Sc4RhPd2In (R-3m, no. 166), In_Pd^0 center, supercell size: 32 atoms, reference: pure elements / MACE-MPA-0 (machine-learned potential) / E_f: 1.1 eV
double perovskite Sr2CoNbO6 (Fm-3m, no. 225), Sr_Nb^0 center, supercell size: 40 atoms, reference: pure elements / r2SCAN (remark: doubtful) / E_f: 8.1 eV
CsCdZn3As3 (Pmm2, no. 25), v_Zn^0 center (site 3 of 3), supercell size: 32 atoms, reference: pure elements / r2SCAN / E_f: 1.3 eV
Cs2RbAlCl6 (Fm-3m, no. 225), Cl_i^0 center, supercell size: 30 atoms, reference: pure elements / N12 (remark: doubtful: it includes the strain energy of another functional's geometry) / E_f: 0.9 eV
In3Ga4AlAs8 (Amm2), neutral Al-on-In antisite (site 3 of 3), 32-atom cell, from the pure elements / PBEsol / E_f: -0.4 eV
Ca2Zn4InGa3 (P-4m2, no. 115), v_Zn^0 center (site 1 of 3), supercell size: 30 atoms, reference: pure elements / PET-OMAD-S (machine-learned potential) / E_f: 1.2 eV
YBiO2I2 (P4mm, no. 99), v_I^0 center (next to 1 Bi, 8 I, 4 O and 4 Y), supercell size: 24 atoms, reference: pure elements / rVV10 / E_f: 3.7 eV
La2Rh3Ge (R-3m, no. 166), v_Ge^0 center, supercell size: 24 atoms, reference: pure elements / r2SCAN / E_f: 2.9 eV
AuInSn (Cm), neutral Sn interstitial, 36-atom cell, from the pure elements / optB88-vdW (remark: doubtful: it includes the strain energy of another functional's geometry) / E_f: 2.3 eV
Au4Zn3In (P4/mmm), neutral Zn-on-Au antisite, 32-atom cell, from the pure elements / PBEsol / E_f: 0.4 eV
BaPt4Pd8 (C2/m, no. 12), v_Pd^0 center (10-fold site), supercell size: 26 atoms, reference: pure elements / PET-OMat-S (machine-learned potential) / E_f: 1.0 eV
Ca2Pt3CuAl4 (P-4m2, no. 115), Al_Pt^0 center (4-fold site), supercell size: 30 atoms, reference: pure elements / r²SCAN+SOC (remark: doubtful: it includes the strain energy of another functional's geometry) / E_f: 2.0 eV
Zr2Zn3Ga3 (Pmmm, no. 47), v_Ga^0 center (next to 2 Ga, 6 Zn and 4 Zr), supercell size: 32 atoms, reference: pure elements / OFR2 (remark: doubtful: it includes the strain energy of another functional's geometry) / E_f: 2.0 eV
Ir2CuZn5 (I4/mmm, no. 139), Cu_Zn^0 center (next to 4 Ir and 8 Zn), supercell size: 32 atoms, reference: pure elements / PBEsol / E_f: 0.0 eV
AgFeI4 (I-4), neutral Fe vacancy, 30-atom cell, from the pure elements / PBEsol (remark: not the ground state) / E_f: 1.9 eV
La2Au4AgGe3 (P-4m2, no. 115), v_Au^0 center (site 3 of 3), supercell size: 30 atoms, reference: pure elements / HSE06 (remark: doubtful: it includes the strain energy of another functional's geometry) / E_f: 0.3 eV